Simulation summary

vanadium iron bismuth antimonide V2Fe2BiSb (P-4m2, #115) by DFT (PBEsol) -> V/N 16.2 Å3/atom
ordered BiSbSe1.5Te1.5 (Cm, #8) by r²SCAN+D3(BJ)-ATM -> V/N 31.1 Å3/atom
Al5AsSb4 (Cm) by DFT (r2SCAN) -> avg. distance from Al to its 4 NNs 2.635 Å
SnBiSbTe4 (R3m), sheet, 1 layer by HSE06@PBE (remark: doubtful) -> ionization potential (IP) 5.12 eV
Hf2N2S (P63/mmc, #194), phosphorus atom occupying a sulfur lattice site, 1 in 6 by DFT (PBEsol) -> unit cell dimension a 3.555 Å, unit-cell edge length c 12.67 Å, avg. dopant–NN distance (12 neighbors) 2.930 Å, volume change per atom 0.198 %
sphalerite (SZn), nitrogen atom occupying a sulfur lattice site, 1 in 16 by DFT (PBE) -> calculated largest spacing between adjacent energy levels near the Fermi level 1.920 eV, calculated gap between the highest occupied and lowest unoccupied levels 0.000 eV [lab value: undoped SZn (zinc blende, F-43m): band gap = 3.7 eV]
hafnium tin oxide HfSnO4 (C2/m, #12) by DFT (PBE) -> avg. distance from Sn to its 6 NNs 2.089 Å
chalcopyrite CdGeAs2 (I-42d), (110) surface, 8.4 Å film by MS2 -> ionization potential (IP) 5.10 eV